r²SCAN gives Sc2Ge2O7 (I-42d) a formation energy of -2.77 eV/atom. r2SCAN+rVV10 gives Si4O7Te (Cm) a formation energy of -2.62 eV/atom. r2SCAN+rVV10 predicts that Li2MgGeSe4 (P21) has a formation energy of -1.04 eV/atom. r²SCAN gives Ca2InNb3O10 (P21/m) a formation energy of -2.90 eV/atom. r²SCAN gives La2BeB7 (P4bm) a formation energy of -0.49 eV/atom. r²SCAN gives Rb2ZnSiTe4 (I-42m) a formation energy of -0.75 eV/atom. r2SCAN+rVV10 gives AgAu2TaTe4 (P-42m) a formation energy of -0.20 eV/atom. r²SCAN predicts that ErZnIn (P63mc) has a formation energy of -0.57 eV/atom. r²SCAN gives Lu2TaC2Sb (P63/mmc) a formation energy of -0.79 eV/atom. r²SCAN predicts that Ti18O17N13 (Amm2) has a formation energy of -2.50 eV/atom. r²SCAN gives Sr8Bi3SbO18 (P-1) a formation energy of -2.28 eV/atom. r2SCAN+rVV10 predicts that Ag2HgSiSe4 (Pc) has a formation energy of -0.30 eV/atom.